WReS2Se2 [Cm], sheet, 2 layers by MS-B86bl => density of states within about 0.2 eV of the Fermi level 0.456 states/eV per atom
Ag<sub>2</sub>CuAl<sub>4</sub>(110) [No. 44], d<sub>slab</sub> = 11.3 Å by BEEF-vdW => density of states within about 0.2 eV of the Fermi level 0.328 states/eV per atom
Zr2AlN [R-3m], (11-20) surface, 8.0 Å film by r²SCAN+rVV10 => density of states within about 0.2 eV of the Fermi level 0.510 states/eV per atom
V<sub>2</sub>Sn(101) [No. 139], d<sub>slab</sub> = 15.2 Å by HSE12 => density of states within about 0.2 eV of the Fermi level 0.469 states/eV per atom
ordered Ba<sub>0.5</sub>Sr<sub>0.25</sub>Ca<sub>0.25</sub> [No. 160] by HSE06 => density of states within about 0.2 eV of the Fermi level 1.081 states/eV per atom, mean Fermi velocity 2.878 10⁵ m/s
Rh<sub>6</sub>CoPt<sub>2</sub>, (100) slab, thickness t ≈ 11 Å (ordered-cell indices), Ir substitution at the outermost Rh sites by PBEsol => density of states within about 0.2 eV of the Fermi level 1.558 states/eV per atom, spin polarisation near the Fermi level -0.73 %, largest spin moment on one atom 1.829 μB
BaRh<sub>2</sub>In(10-10) [No. 166], d<sub>slab</sub> = 8.0 Å by MS-PBEl => density of states within about 0.2 eV of the Fermi level 0.593 states/eV per atom
BiTeSe4 [P-1], sheet, 1 layer by r²SCAN-L => density of states within about 0.2 eV of the Fermi level 0.688 states/eV per atom